DFT results

- Mg2ScAl3O8 (Cm): r²SCAN static dielectric constant κ 17.7